Simulation summary

DD-RSH-CAM run on Al2SbAs in P-4m2, Bi replacing Al, atomically ordered alloy finished: nearest-neighbour distance dNN of Bi (neighbour: As), charge +2 = 2.72 angstrom, Bi displacement from the ideal lattice site, charge state +2 = 0.03 angstrom, nearest-neighbour distance dNN of Bi (neighbour: As), charge +1 = 2.80 angstrom, Bi displacement from the ideal lattice site, charge state +1 = 0.10 angstrom, nearest-neighbour distance dNN of Bi (neighbour: As), charge 0 = 2.85 angstrom, Bi displacement from the ideal lattice site, charge state 0 = 0.19 angstrom